First-principles data

Crystal; Symmetry; Theory; CIE L*; CIELAB a*; Colour coordinate b*; C*ab
ZrTa2N; P4/nmm; DFT-r2SCAN; 78; 2; 3; 4
PdAu; Pm-3m; DFT-r2SCAN; 82; 1; 8; 8
Sn4SbTeSe2; P2/m; r2SCAN+rVV10; 87; 1; 0.00; 1
SrW6S8; R-3; DFT-r2SCAN; 69; -5; -2; 6